Computed values

## Au$_3$BiLa (space group No. 63)
r²SCAN results
volume-specific absorption cross-section σ$_{abs}$/V of a small sphere in H₂O (400–700 nm): 21 μm²/μm³
volume-specific absorption cross-section σ$_{abs}$/V of a small sphere in H₂O (700–1350 nm): 5.0 μm²/μm³

## AuHf$_6$Pt (space group No. 200)
r²SCAN results
volume-specific absorption cross-section σ$_{abs}$/V of a small sphere in H₂O (400–700 nm): 16 μm²/μm³
volume-specific absorption cross-section σ$_{abs}$/V of a small sphere in H₂O (700–1350 nm): 3.9 μm²/μm³